DFT results

Within TASK, an N dangling bond backed by two Ga and one Al, with the N replaced by Se, near the SiO2/polar Al0.25Ga0.75N interfaces (1.1 Å into the Al0.25Ga0.75N from interface 2, the N face, (000-1), of Al0.25Ga0.75N against SiO2) (remark: one site in one model; shallow levels aren't counted; a charge that is stable in HSE06 wasn't tried in r2SCAN) is found to have a stable charge across the gap of Al0.25Ga0.75N of 0.00 e.